r2SCAN meta-GGA run on Na2KH3F6 (space group No. 12) (remark: doubtful) finished: hole mass (harmonic mean over directions) = 2.941 m_e